First-principles data

Within LAK with a full core hole on r2SCAN geometries, an O atom (of a hydroxyl; neighbours Ga at 2.04 Å (which has 5 O), Zn at 2.17 Å (6 O), In at 2.36 Å (5 O); H at 0.972 Å; 0.97 Å from the defect) at interstitial H (charge +1; as a hydroxyl; nearest metals Ga at 2.5 Å, In at 2.5 Å, Ga at 2.8 Å, Zn at 2.9 Å and In at 2.9 Å) in amorphous In-Ga-Zn-O (In:Ga:Zn = 2:1:3) (broadened by 1 eV, energy scale aligned to the experimental peak of ZnO) (remark: not checked against measurements; a learned potential made the glass) is found to have an O K-edge absorption cross section at the 1st of 3 peaks of 1.13 Mb, an oxygen K-edge photoabsorption cross section at peak 2 of 3 of 1.27 Mb and an O K-edge XAS peak height (absolute cross section, 3rd of 3 peaks) of 0.65 Mb.
Within r2SCAN with a full core hole, an O atom (neighbours Ga at 1.82 Å (which has 4 O), Ga at 1.85 Å (4 O), Zn at 1.94 Å (4 O)) in amorphous InGaZnO4 of low density (5.24 g/cm³) (defect-free, quenched sample 7, 1 eV broadening, energy scale calibrated to ZnO's measured peak) (remark: not checked against measurements; a learned potential made the glass) is found to have an O K-edge absorption cross section at the 1st of 2 peaks of 1.11 Mb and an oxygen K-edge photoabsorption cross section at peak 2 of 2 of 1.00 Mb.
Within r2SCAN with a full core hole, an O atom (neighbours Ga at 1.90 Å (which has 4 O), Ga at 1.96 Å (6 O), In at 2.08 Å (5 O)) in amorphous In-Ga mixed oxide with a molar In-to-Ga ratio of 3:1 (no defects, quench #7, broadening = 1 eV, energy calibrated to expt. ZnO peak) (remark: not checked against measurements; a learned potential made the glass) is found to have an O K-edge absorption cross section at the 1st of 2 peaks of 0.80 Mb and an oxygen K-edge photoabsorption cross section at peak 2 of 2 of 1.31 Mb.
Within r2SCAN with a full core hole, an O atom (of a hydroxyl; neighbours Ga at 2.02 Å (which has 5 O), Ga at 2.06 Å (5 O), Zn at 2.06 Å (5 O); H at 0.985 Å; 0.98 Å from the defect) at interstitial H (charge +1; as a hydroxyl; nearest metals Ga at 2.6 Å, Zn at 2.6 Å, Ga at 2.6 Å, Ga at 2.9 Å and Ga at 3.3 Å) in amorphous In-Ga-Zn oxide (In:Ga:Zn = 2:3:1) (1 eV broadening, energy scale calibrated to ZnO's measured peak) (remark: not checked against measurements; a learned potential made the glass) is found to have an O K-edge absorption cross section at the 1st of 3 peaks of 1.37 Mb, an oxygen K-edge photoabsorption cross section at peak 2 of 3 of 0.82 Mb and an O K-edge XAS peak height (absolute cross section, 3rd of 3 peaks) of 0.46 Mb.
An O atom (neighbours Zn at 1.89 Å (which has 4 O), Ga at 1.92 Å (4 O), Ga at 1.95 Å (4 O), Zn at 2.09 Å (4 O)) in amorphous In-Ga-Zn oxide (In:Ga:Zn = 1:1:2) (defect-free, quenched sample 6, 1 eV broadening, energy scale calibrated to ZnO's measured peak) was studied in r2SCAN with half a core hole (remark: not checked against measurements; a learned potential made the glass), where its O K-edge absorption cross section at the 1st of 2 peaks equals 1.25 Mb and its oxygen K-edge photoabsorption cross section at peak 2 of 2 equals 1.18 Mb.
Within r2SCAN with a full core hole, an O atom (neighbours In at 2.07 Å (which has 5 O), In at 2.08 Å (5 O), In at 2.17 Å (6 O); 2.62 Å from the defect) at an O vacancy (charge 0; the missing O was bonded to 3 In and 1 Zn; nearest metals In at 2.1 Å, In at 2.1 Å, Zn at 2.6 Å, In at 2.9 Å and Zn at 3.7 Å) in amorphous In-Ga-Zn-O (In:Ga:Zn = 10:1:1) (broadened by 1 eV, energy scale aligned to the experimental peak of ZnO) (remark: not checked against measurements; a learned potential made the glass) is found to have an O K-edge absorption cross section at the 1st of 2 peaks of 1.05 Mb and an oxygen K-edge photoabsorption cross section at peak 2 of 2 of 0.78 Mb.
An O atom (of a hydroxyl; neighbours Ga at 1.95 Å (which has 4 O), Zn at 2.00 Å (5 O), Zn at 2.22 Å (4 O); H at 1.003 Å; 1.0 Å from the defect) at interstitial H (charge +1; as a hydroxyl; nearest metals Ga at 2.3 Å, Zn at 2.4 Å, Zn at 2.5 Å, Zn at 2.7 Å and Ga at 2.9 Å) in amorphous In-Ga-Zn-O (In:Ga:Zn = 1:3:2) (broadened by 1 eV, energy scale aligned to the experimental peak of ZnO) was studied in r2SCAN with half a core hole (remark: not checked against measurements; a learned potential made the glass; includes a lasting rearrangement of the glass), where its O K-edge absorption cross section at the 1st of 3 peaks equals 1.34 Mb, its oxygen K-edge photoabsorption cross section at peak 2 of 3 equals 1.17 Mb and its O K-edge XAS peak height (absolute cross section, 3rd of 3 peaks) equals 0.67 Mb.
An O atom (neighbours Ga at 1.86 Å (which has 4 O), Ga at 1.90 Å (4 O), Ga at 1.92 Å (4 O); 3.82 Å from the defect) at an O vacancy (charge +2; the missing O was bonded to 1 In and 2 Ga; nearest metals In at 1.9 Å, Ga at 2.0 Å, Ga at 2.6 Å, Ga at 2.7 Å and In at 3.3 Å) in amorphous In-Ga mixed oxide with a molar In-to-Ga ratio of 1:5 (broadened by 1 eV, energy scale aligned to the experimental peak of ZnO) was studied in r2SCAN with half a core hole (remark: not checked against measurements; a learned potential made the glass; includes a lasting rearrangement of the glass), where its O K-edge absorption cross section at the 1st of 3 peaks equals 1.46 Mb, its oxygen K-edge photoabsorption cross section at peak 2 of 3 equals 1.19 Mb and its O K-edge XAS peak height (absolute cross section, 3rd of 3 peaks) equals 0.35 Mb.